corundum-type gallium oxide, As$_\text{O}$ center, chemical potentials referenced to the elemental phases; r²SCAN with HSE06 band edges (remark: an unsure finite-size correction; not checked against measurements); defect formation enthalpy with the Fermi energy at midgap: 6.11 eV; thermodynamically stable charge state at E$_{F}$ = E$_{VBM}$ + E$_{g}$/2: 5 e
tungsten interstitial in amorphous Ru$_{50}$Zr$_{50}$, relaxed from the largest voids, site-averaged; PBEsol on r²SCAN geometries (remark: not checked against measurements; a learned potential made the glass; other atoms move most in some hops); E$_{sol}$(TS) of the lowest-barrier hop, ref. bulk W: 2.31 eV